DFT results

Task: estimate the HSE06-D3//r²SCAN+rVV10 result for HCl/α-cristobalite SiO2(101), surface groups: 2.4 OSiMe3 nm⁻² + 2.4 OH nm⁻² (molecularly adsorbed at 0.61 per nm²) (remark: not checked against measurements; distant slab atoms move, so it may depend on the cell's size; one of several forms of this termination).
Answer: ΔE_ads (negative means binding) -0.49 eV

Q: What does ωB97M-V//ωB97X-D3(BJ) give for the gas-phase dissociation SbH2(NHMe)⁺ → SbH2 + NHMe⁺ (rearranged) (remark: not checked against measurements)?
A: The 0 K dissociation energy is 0.14 eV.